Crystal, Symmetry, Case, Method, Remark, Mean electron effective mass [electron masses]
C26H20N2O4Te4, C2/c, -, rev-vdW-DF2, -, 2.02
CClN, R3m, -, r²SCAN+D3(BJ)+SOC, -, 1.04
SnSe, P21/m, -1% uniaxial strain along [100], HSE06, -, 0.22
W3MoO12, I4mm, at 9 gigapascals, MS2, doubtful, 0.24
SiH4, I-43m, -1.6% (111) biaxial strain, optPBE-vdW, doubtful, 0.94
Rb3TaTe4, I-43m, -, HSE06, -, 0.80
SrPdSb2O6, R3, cell parameters taken from SrPdBi2O6, HSE06, -, 1.09
In2Al3NP4, R3m, -, TASK, -, 0.21